{"formula": "InGa5As5Sb", "sg": "P3m1", "case": "+1.2% biaxial strain in the (0001) plane", "xc": "DFT-LDA", "energy difference ΔE with respect to the unstrained lattice [meV per atom]": 2.748, "avg. in-plane stress (+ = tension) [GPa]": 1.659}
{"formula": "Hf3Al3C5", "sg": "P63/mmc", "case": "-0.5% biaxial strain in the (0001) plane", "xc": "PET-MAD-S 1.6 (machine-learned potential)", "energy difference ΔE with respect to the unstrained lattice [meV per atom]": 0.830, "avg. in-plane stress (+ = tension) [GPa]": -2.340}
{"formula": "V₂TaMoP₄", "sg": "#187", "case": "under biaxial strain of -2% in the (0001) plane", "xc": "PET-MAD-S 1.6 (machine-learned potential)", "energy difference ΔE with respect to the unstrained lattice [meV per atom]": 11.53, "avg. in-plane stress (+ = tension) [GPa]": -6.864}
{"formula": "KLaTi2O6", "sg": "Amm2", "case": "-1% uniaxial strain along [001]", "xc": "MACE-MPA-0+D3(BJ) (machine-learned potential)", "remark": "doubtful", "energy difference ΔE with respect to the unstrained lattice [meV per atom]": 1.011, "applied uniaxial stress (σ > 0 for tension) [GPa]": -2.713}
{"formula": "hexagonal boron nitride", "case": "uniaxial strain ε = +2.4% along [112̄0]", "xc": "DFT-LDA", "energy difference ΔE with respect to the unstrained lattice [meV per atom]": 12.40, "applied uniaxial stress (σ > 0 for tension) [GPa]": 19.96}
{"formula": "lonsdaleite (C)", "sg": "P63/mmc", "case": "+1% biaxial strain in the (0001) plane", "xc": "MACE-MPA-0 (machine-learned potential)", "energy difference ΔE with respect to the unstrained lattice [meV per atom]": 4.431, "avg. in-plane stress (+ = tension) [GPa]": 12.10}
{"formula": "Ga2Al2SiO8", "sg": "Cm", "case": "+1.5% biaxial strain in the (001) plane, other dimensions held", "xc": "MACE-MPA-0+D3(BJ) (machine-learned potential)", "energy difference ΔE with respect to the unstrained lattice [meV per atom]": 5.952, "avg. in-plane stress (+ = tension) [GPa]": 6.091}
{"formula": "Cd₂SeTe", "sg": "#166", "case": "shear strain of +3% between the [11̄00] and [0001] directions", "xc": "PET-MAD-S 1.6 (machine-learned potential)", "energy difference ΔE with respect to the unstrained lattice [meV per atom]": 2.175, "shear stress component [GPa]": 0.910}